DFT results

| crystal | space group | case | functional | remark | electron band mass [m0] |
|---|---|---|---|---|---|
| SnSi5Ge6 | Pm | +0.8% uniaxial strain along [100] | GLLB-SC | doubtful: the k-points may have missed a band edge, or a crossing of bands | 0.37 |
| Mg2CdZn5Se8 | R3m | -2% biaxial strain in the (0001) plane | DFT (PBE) | - | 0.11 |
| LiPO3 | R3m | - | PBE+D3 | - | 0.63 |
| lithium carbonate (Li2CO3) | No. 176 | - | revPBE+D3 | - | 1.47 |
| Cd5S3Se2 | No. 160 | - | DFT (PBEsol) | - | 0.08 |
| TiGeSi2O8 | P3m1 | on the lattice of ZrGeSi2O8 | revTPSS | - | 3.90 |
| Mg2HfSnO6 | No. 123 | - | WC | - | 0.25 |
| calcium metaantimonate (CaSb2O6) | No. 162 | on the lattice of PbSb2O6 | GLLB-SC | - | 0.50 |